crystal & space group & theory & result \\
\hline
CaAu2Si2 & P4/nmm & r²SCAN & calcium electric field gradient (V_zz) 1.00 ×10²¹ V/m²; EFG asymmetry parameter η at the Ca site 0.00; magnitude of e²qQ/h at the Ca site 0.984 MHz; maximum calcium nuclear quadrupole resonance (NQR) frequency 0.211 MHz \\
As4PaScSr2 & P2/m, no. 10 & r2SCAN+rVV10 & scandium electric field gradient (V_zz) 0.35 ×10²¹ V/m²; EFG asymmetry parameter η at the Sc site 0.66; magnitude of e²qQ/h at the Sc site 1.85 MHz; maximum scandium nuclear quadrupole resonance (NQR) frequency 0.379 MHz \\
BiCoO5Sn & C2/c, no. 15 & r2SCAN+U & bismuth electric field gradient (V_zz) 45.0 ×10²¹ V/m²; EFG asymmetry parameter η at the Bi site 0.46; magnitude of e²qQ/h at the Bi site 459 MHz; maximum bismuth nuclear quadrupole resonance (NQR) frequency 75.2 MHz; cobalt electric field gradient (V_zz) -15.4 ×10²¹ V/m²; EFG asymmetry parameter η at the Co site 0.02 \\
IrNi2Ru & Cm, no. 8 & r²SCAN & ruthenium electric field gradient (V_zz) -1.51 ×10²¹ V/m²; EFG asymmetry parameter η at the Ru site 0.57; magnitude of e²qQ/h at the Ru site 16.8 MHz; maximum ruthenium nuclear quadrupole resonance (NQR) frequency 4.77 MHz \\
F8K2Pt & C2/m, no. 12 & r²SCAN & potassium electric field gradient (V_zz) -1.68 ×10²¹ V/m²; EFG asymmetry parameter η at the K site 0.36; magnitude of e²qQ/h at the K site 2.45 MHz; maximum potassium nuclear quadrupole resonance (NQR) frequency 1.25 MHz \\
CoAsTe & Pbca & r²SCAN & cobalt electric field gradient (V_zz) -2.69 ×10²¹ V/m²; EFG asymmetry parameter η at the Co site 0.34; magnitude of e²qQ/h at the Co site 27.3 MHz; maximum cobalt nuclear quadrupole resonance (NQR) frequency 5.78 MHz; arsenic electric field gradient (V_zz) 20.5 ×10²¹ V/m²; EFG asymmetry parameter η at the As site 0.09 \\
AgLaPb & P63mc, no. 186 & r²SCAN & lanthanum electric field gradient (V_zz) -0.07 ×10²¹ V/m²; EFG asymmetry parameter η at the La site 0.00; magnitude of e²qQ/h at the La site 0.349 MHz; maximum lanthanum nuclear quadrupole resonance (NQR) frequency 0.075 MHz; silver electric field gradient (V_zz) 3.73 ×10²¹ V/m²; EFG asymmetry parameter η at the Ag site 0.00 \\
K2S2 (dipotassium disulfide) & P63/mmc, no. 194 & r2SCAN+rVV10 & sulfur electric field gradient (V_zz) 28.4 ×10²¹ V/m²; EFG asymmetry parameter η at the S site 0.00; magnitude of e²qQ/h at the S site 47.7 MHz; maximum sulfur nuclear quadrupole resonance (NQR) frequency 23.9 MHz \\